Calculated properties

When one chlorine atom introduced into the amorphous WN structure (mean across supercells, equilibrium occupancy θ = 0.5 at the most stable site, ideal Cl2 gas) is calculated with PBEsol on rescaled r2SCAN geometries (remark: not checked against measurements; a most stable site has a host atom moved to another place, and a lower one may have been missed; the glass itself settled at a site, which makes this unsure; a learned potential made the glass), the base-10 logarithm of the gas pressure in bar at 25 °C is 8.4, the base-10 logarithm of the gas pressure in bar at 100 °C is 8.6 and the base-10 logarithm of the gas pressure in bar at 400 °C is 8.8.